DFT results

| Crystal | Space group | System | Method | Remark | Result |
|---|---|---|---|---|---|
| an N vacancy near the interface of SiO2 on the polar faces of Al0.25Ga0.75N | - | 1.3 Å into the Al0.25Ga0.75N from interface 1, the metal face, (0001), of Al0.25Ga0.75N against SiO2, at a site bonded to 1 Al + 3 Ga | hybrid DFT (HSE06) | one site in one model; shallow levels aren't counted; the defect moves or rebonds away from this site | equilibrium charge state with EF = E_VBM of Al0.25Ga0.75N 3 e |
| surface reaction SiH3CH3(a) → CH3(a) + SiH3(a) on Si-terminated NbSi2(10-12) with Cl preadsorbed at 9.1 atoms nm⁻² | - | periodic surface cell of 1.53 square nanometres | harmonic transition-state theory on RPBE//rev-vdW-DF2 | the surface itself rearranges; an adsorbed state may be short-lived; the layer has a lower arrangement that the search missed; the layer rearranges into a lower form than its reference; the search may have missed a lower arrangement of the layer; may include a further rebuilding of the surface; only an estimate, as no saddle converged; the reactant is unbound in this method, so this means little | log10 of the rate constant of the forward reaction in s⁻¹ at 200 °C -12.1; log10 of the rate constant of the forward reaction in s⁻¹ at 300 °C -8.3; log10 of the rate constant of the forward reaction in s⁻¹ at 400 °C -5.7 |
| amorphous HfO2 on monolayer MoS2 | - | O vacancy (charge +2; 3.1 Å into the amorphous HfO2 from the interface; nearest its centre are Hf at 2.1 Å, Hf at 2.2 Å and O at 2.2 Å) in a stack | PBEsol on HSE06+D3(BJ) geometries | atoms' shifts narrowly missed their lab check; one small model of the interface | defect-induced ΔEB(O 1s) (initial state, averaged over 2 atoms 2.8 Å from the defect center, lower of 2 distinct values there) 0.42 eV; defect-induced O 1s XPS binding energy shift in the initial-state approximation for the one atom of the higher-valued of 2 types located 2.8 Å from the center of the defect 0.66 eV; defect-induced initial-state O 1s CLS of a single atom at 3.0 Å from the centre of the defect 0.45 eV; defect-induced initial-state O 1s CLS of a single atom at 3.1 Å from the centre of the defect 0.50 eV; defect-induced initial-state Hf 4f CLS of a single atom at 3.2 Å from the centre of the defect 0.34 eV; defect-induced O 1s BE shift without final-state effects (one atom 3.3 Å from the defect center, lower signed value of the 2 site types there) 0.28 eV |
| amorphous In-Zn oxide (In:Zn = 1:2) | - | O atom (bonded to 3 In and 1 Zn at 2.02 to 2.30 Å), defect-free, quenched sample 3 | DFT (r2SCAN) | such values missed their lab check; a learned potential made the glass | ¹⁷O quadrupolar coupling constant C_Q 3.00 MHz; quadrupolar asymmetry 0.66 |
| the gas-phase ligand exchange SiH2I2 + Ga(CH3)3 → SiHI2CH3 + GaH(CH3)2 | - | - | PW6B95-D3(BJ)//ωB97X-D3(BJ) | not checked against measurements | enthalpy change from reactants to products at 298 K -23.4 kJ/mol |
| beta-silicon nitride | P63/m, No. 176 | zinc incorporated on the silicon sublattice, neutral defect with 2 unpaired electrons, concentration 1 × 10²⁰ cm⁻³ | HSE06 (partly with r2SCAN force constants) + T-matrix and Boltzmann transport | the same calculation in r2SCAN missed its lab check; leaves out scattering by the defect's spin or reorientation; this method makes the pure crystal's conductivity far too high; the force constants are rough | average phonon-defect scattering rate at 2 THz due to force-constant changes only 2.2 ns⁻¹; average phonon-defect scattering rate at 3 THz due to force-constant changes only 28 ns⁻¹; average phonon-defect scattering rate at 4 THz due to force-constant changes only 44 ns⁻¹; average phonon-defect scattering rate at 6 THz due to force-constant changes only 270 ns⁻¹; average phonon-defect scattering rate at 8 THz due to force-constant changes only 200 ns⁻¹; average phonon-defect scattering rate at 12 THz due to force-constant changes only 160 ns⁻¹ |
| amorphous Ga-Zn-O with Ga:Zn = 2:1 | - | O atom (bonded to 3 Ga; 2.53 Å from the defect) at interstitial H (charge -1; as a hydroxyl; nearest metals Ga at 2.4 Å, Ga at 2.4 Å, Ga at 2.6 Å, Ga at 2.9 Å and Ga at 3.0 Å) | HSE06 on r2SCAN geometries | such values missed their lab check; a learned potential made the glass; metals trap two of the electrons; includes a lasting rearrangement of the glass | ¹⁷O quadrupolar coupling constant C_Q 5.85 MHz |
| parallel bilayer of H-WTe2 on ZrS2 in AbC CaC stacking | - | stacking sequence read from the bottom up, capital letters denote anions, lattice-matched by strain | DFT-LDA | not checked against measurements; rough, as the gap is nearly or fully closed | energy relative to AbC AbA stacking 98.79 meV per unit cell; van der Waals gap (distance between facing atomic planes) 3.662 Å; Δφ (electrostatic potential in vacuum, above minus below) 645.7 mV |